Calculated properties

rhombohedral ordered Mg0.5Zn0.5Se0.5Te0.5 (R3m, #160), +1.6% (0001) biaxial strain by MGGAC => calculated direct gap Eg,dir 3.051 eV
fluorite-type magnesium difluoride by DFT-HSE06 => calculated direct gap Eg,dir 9.410 eV; vs measured: MgF2 (P42/mnm): optical gap = 11.8 eV (single crystal)